{"formula": "MgMoO₄·H₂O", "sg": "P1̄, no. 2", "case": "CB electrons", "xc": "r2SCAN with spin–orbit coupling", "remark": "The electrons are so heavy that they may hop rather than move in bands, which the calculation assumes", "thermoelectric power at 900 K and a carrier density of 1e+18 cm⁻³ [μV/K]": -833, "thermoelectric power at 900 K and a carrier density of 1e+19 cm⁻³ [μV/K]": -634, "thermoelectric power at 900 K and a carrier density of 1e+20 cm⁻³ [μV/K]": -436, "thermoelectric power at 900 K and a carrier density of 1e+21 cm⁻³ [μV/K]": -240}
{"formula": "CuGa(SO₄)₂", "sg": "C2/m, no. 12", "case": "valence-band holes", "xc": "r2SCAN with spin–orbit coupling", "remark": "The holes are so heavy that they may hop rather than move in bands, which the calculation assumes", "thermoelectric power at 900 K and a carrier density of 1e+18 cm⁻³ [μV/K]": 825, "thermoelectric power at 900 K and a carrier density of 1e+19 cm⁻³ [μV/K]": 627, "thermoelectric power at 900 K and a carrier density of 1e+20 cm⁻³ [μV/K]": 428, "thermoelectric power at 900 K and a carrier density of 1e+21 cm⁻³ [μV/K]": 224}
{"formula": "Ba₃SrZn₂W₂O₁₂", "sg": "R3m, no. 160", "case": "CB electrons", "xc": "r2SCAN with spin–orbit coupling", "thermoelectric power at 900 K and a carrier density of 1e+18 cm⁻³ [μV/K]": -793, "thermoelectric power at 900 K and a carrier density of 1e+19 cm⁻³ [μV/K]": -595, "thermoelectric power at 900 K and a carrier density of 1e+20 cm⁻³ [μV/K]": -396, "thermoelectric power at 900 K and a carrier density of 1e+21 cm⁻³ [μV/K]": -200}
{"formula": "K₃(B₁₂H₁₂)I", "sg": "R3̄m, no. 166", "case": "CB electrons", "xc": "r2SCAN with spin–orbit coupling", "thermoelectric power at 900 K and a carrier density of 1e+18 cm⁻³ [μV/K]": -532, "thermoelectric power at 900 K and a carrier density of 1e+19 cm⁻³ [μV/K]": -335, "thermoelectric power at 900 K and a carrier density of 1e+20 cm⁻³ [μV/K]": -155}
{"formula": "Ti3GeO8", "sg": "C222", "case": "electrons", "xc": "HSE06 with spin–orbit coupling", "thermoelectric power at 900 K and a carrier density of 1e+18 cm⁻³ [μV/K]": -694, "thermoelectric power at 900 K and a carrier density of 1e+19 cm⁻³ [μV/K]": -495, "thermoelectric power at 900 K and a carrier density of 1e+20 cm⁻³ [μV/K]": -298, "thermoelectric power at 900 K and a carrier density of 1e+21 cm⁻³ [μV/K]": -114}
{"formula": "RhAsS", "sg": "Pca2₁, no. 29", "case": "CB electrons", "xc": "HSE06 with spin–orbit coupling", "thermoelectric power at 900 K and a carrier density of 1e+18 cm⁻³ [μV/K]": -776, "thermoelectric power at 900 K and a carrier density of 1e+19 cm⁻³ [μV/K]": -578, "thermoelectric power at 900 K and a carrier density of 1e+20 cm⁻³ [μV/K]": -383, "thermoelectric power at 900 K and a carrier density of 1e+21 cm⁻³ [μV/K]": -207}
{"formula": "C₆H₈AgN₃O₂", "sg": "P2₁, no. 4", "case": "valence-band holes", "xc": "r2SCAN with spin–orbit coupling", "thermoelectric power at 900 K and a carrier density of 1e+18 cm⁻³ [μV/K]": 778, "thermoelectric power at 900 K and a carrier density of 1e+19 cm⁻³ [μV/K]": 579, "thermoelectric power at 900 K and a carrier density of 1e+20 cm⁻³ [μV/K]": 380, "thermoelectric power at 900 K and a carrier density of 1e+21 cm⁻³ [μV/K]": 178}
{"formula": "ThB2O5", "sg": "C2/c", "case": "electrons", "xc": "r2SCAN with spin–orbit coupling", "remark": "The electrons are so heavy that they may hop rather than move in bands, which the calculation assumes", "thermoelectric power at 900 K and a carrier density of 1e+18 cm⁻³ [μV/K]": -860, "thermoelectric power at 900 K and a carrier density of 1e+19 cm⁻³ [μV/K]": -662, "thermoelectric power at 900 K and a carrier density of 1e+20 cm⁻³ [μV/K]": -463, "thermoelectric power at 900 K and a carrier density of 1e+21 cm⁻³ [μV/K]": -263}
{"formula": "spinel MgRh2O4", "sg": "Fd-3m", "case": "electrons", "xc": "r2SCAN with spin–orbit coupling", "thermoelectric power at 900 K and a carrier density of 1e+18 cm⁻³ [μV/K]": -738, "thermoelectric power at 900 K and a carrier density of 1e+19 cm⁻³ [μV/K]": -540, "thermoelectric power at 900 K and a carrier density of 1e+20 cm⁻³ [μV/K]": -344, "thermoelectric power at 900 K and a carrier density of 1e+21 cm⁻³ [μV/K]": -161}
{"formula": "strontium platinum phosphide (SrPt₄P₆)", "sg": "C2/c, no. 15", "case": "CB electrons", "xc": "r2SCAN with spin–orbit coupling", "remark": "The undoped crystal's own electrons and holes change the coefficient by 10 μV/K or more up to 10¹⁸ per cm³ at 600 K and up to 10¹⁹ at 900 K, and the second set's often at heavier doping and lower temperature too. Those values hang on the gap, and on giving electrons and holes the same relaxation time. r2SCAN usually makes a gap too narrow. HSE06 gives these bands a gap of 0.84 eV", "thermoelectric power at 900 K and a carrier density of 1e+18 cm⁻³ [μV/K]": -156, "thermoelectric power at 900 K and a carrier density of 1e+19 cm⁻³ [μV/K]": -320, "thermoelectric power at 900 K and a carrier density of 1e+20 cm⁻³ [μV/K]": -205, "thermoelectric power at 900 K and a carrier density of 1e+21 cm⁻³ [μV/K]": -71}
{"formula": "tantalum ruthenium arsenide (TaRuAs)", "sg": "F4̄3m, no. 216", "case": "valence-band holes", "xc": "r2SCAN with spin–orbit coupling", "remark": "The undoped crystal's own electrons and holes change the coefficient by 10 μV/K or more up to 10¹⁹ per cm³ at 900 K, and the second set's often at heavier doping and lower temperature too. Those values hang on the gap, and on giving electrons and holes the same relaxation time. r2SCAN usually makes a gap too narrow. HSE06 gives these bands a gap of 1.32 eV", "thermoelectric power at 900 K and a carrier density of 1e+18 cm⁻³ [μV/K]": 177, "thermoelectric power at 900 K and a carrier density of 1e+19 cm⁻³ [μV/K]": 541, "thermoelectric power at 900 K and a carrier density of 1e+20 cm⁻³ [μV/K]": 364, "thermoelectric power at 900 K and a carrier density of 1e+21 cm⁻³ [μV/K]": 184}
{"formula": "Ba₃Te₂Se", "sg": "Immm, no. 71", "case": "CB electrons", "xc": "r2SCAN with spin–orbit coupling", "thermoelectric power at 900 K and a carrier density of 1e+18 cm⁻³ [μV/K]": -635, "thermoelectric power at 900 K and a carrier density of 1e+19 cm⁻³ [μV/K]": -437, "thermoelectric power at 900 K and a carrier density of 1e+20 cm⁻³ [μV/K]": -244, "thermoelectric power at 900 K and a carrier density of 1e+21 cm⁻³ [μV/K]": -89}
{"formula": "BaSe₂S", "sg": "P4̄2₁m, no. 113", "case": "CB electrons", "xc": "r2SCAN with spin–orbit coupling", "thermoelectric power at 900 K and a carrier density of 1e+18 cm⁻³ [μV/K]": -636, "thermoelectric power at 900 K and a carrier density of 1e+19 cm⁻³ [μV/K]": -444, "thermoelectric power at 900 K and a carrier density of 1e+20 cm⁻³ [μV/K]": -255, "thermoelectric power at 900 K and a carrier density of 1e+21 cm⁻³ [μV/K]": -119}
{"formula": "rubidium platinum carbide (Rb₂PtC₂)", "sg": "P3̄m1, no. 164", "case": "valence-band holes", "xc": "HSE06 with spin–orbit coupling", "thermoelectric power at 900 K and a carrier density of 1e+18 cm⁻³ [μV/K]": 741, "thermoelectric power at 900 K and a carrier density of 1e+19 cm⁻³ [μV/K]": 545, "thermoelectric power at 900 K and a carrier density of 1e+20 cm⁻³ [μV/K]": 346, "thermoelectric power at 900 K and a carrier density of 1e+21 cm⁻³ [μV/K]": 139}
{"formula": "SrGe₃S₄", "sg": "Pm, no. 6", "case": "valence-band holes", "xc": "r2SCAN with spin–orbit coupling", "remark": "The undoped crystal's own electrons and holes change the coefficient by 10 μV/K or more up to 10¹⁸ per cm³ at 900 K, and the second set's often at heavier doping and lower temperature too. Those values hang on the gap, and on giving electrons and holes the same relaxation time. r2SCAN usually makes a gap too narrow. HSE06 gives these bands a gap of 1.19 eV", "thermoelectric power at 900 K and a carrier density of 1e+18 cm⁻³ [μV/K]": 409, "thermoelectric power at 900 K and a carrier density of 1e+19 cm⁻³ [μV/K]": 475, "thermoelectric power at 900 K and a carrier density of 1e+20 cm⁻³ [μV/K]": 282, "thermoelectric power at 900 K and a carrier density of 1e+21 cm⁻³ [μV/K]": 104}
{"formula": "copper zinc gallium selenide (CuZnGaSe₃)", "sg": "Cm, no. 8", "case": "valence-band holes", "xc": "HSE06 with spin–orbit coupling", "thermoelectric power at 900 K and a carrier density of 1e+18 cm⁻³ [μV/K]": 651, "thermoelectric power at 900 K and a carrier density of 1e+19 cm⁻³ [μV/K]": 456, "thermoelectric power at 900 K and a carrier density of 1e+20 cm⁻³ [μV/K]": 261, "thermoelectric power at 900 K and a carrier density of 1e+21 cm⁻³ [μV/K]": 93}